First-principles data

pristine Ir(111), surface Ir atom (bonded to 9 Ir, and to Ta of the adsorbate; 0.1 Å above the adsorbate-free surface's top heavy atom; one of 2 alike) beside the adsorbed product of the step Ta(NMe2)5 → Ta(NMe2)4* + NMe2*, adsorption density 0.98 nm⁻² by PBEsol ΔSCF on r2SCAN+rVV10 geometries (remark: its lab check passed, but had no case like this; the product may have lower forms) => Ir 4f7/2 binding energy (referenced to the Fermi level, calibrated to one measured line) 60.29 eV, Ir 4f7/2 relative binding energy (substrate line set to zero) -0.52 eV